[GGA-PBEsol] a 6-atom Nb cluster on Rh(111), lowest heaped or upright form: shortest Nb-Nb internuclear distance in the cluster = 2.57 Å, shortest adsorbate–Rh(surface) distance = 2.32 Å, cluster charge by Bader (QTAIM) partitioning = 3.19 e, Hirshfeld-partitioned net spin moment on the supported cluster = 0.0 μ_B, E_adh (vs. isolated cluster at its as-adsorbed geometry, positive if bound) = 22.64 eV
[r2SCAN+rVV10] niobium cluster (n = 3) on a bare NiAl(110) substrate, energetically preferred flat adsorption geometry: shortest Nb-Nb internuclear distance in the cluster = 2.48 Å, shortest adsorbate–Ni(surface) distance = 2.51 Å, cluster charge by Bader (QTAIM) partitioning = 0.34 e, Hirshfeld-partitioned net spin moment on the supported cluster = 0.1 μ_B, E_adh (vs. isolated cluster at its as-adsorbed geometry, positive if bound) = 8.95 eV